Formula & Space group & Method & Result \\
\hline
Mg1 Sb2 Te4 & #166 & vdW-DF-cx & ΔH$_{f}$ -0.32 eV/atom \\
Be4 Mg1 Se5 & #36 & HSE06 hybrid DFT & calculated direct gap E$_{g}$^dir 4.45 eV; calculated E$_{gap}$ with SO coupling 4.08 eV \\
As4 Bi1 Hg4 K8 Sb3 Sr4 & #6 & HSE06 with spin-orbit coupling & HSE06 lowest direct band gap minus fundamental band gap, both including spin–orbit coupling 0.00 eV \\
Al8 Na2 Zn9 & #166 & r2SCAN meta-GGA & middle principal plasma frequency normalised by the highest 0.79; solar absorptance of a flat surface 21 %; light transmittance τ$_{v}$ of a layer of thickness 10 nm under daylight illumination 10 %; plasmonic quality factor −ε$_{1}$/ε$_{2}$ at 633 nm 0.93; spectral reflectance at 633 nm 80 %; polarization-dependent reflectance difference (633 nm) 5 points \\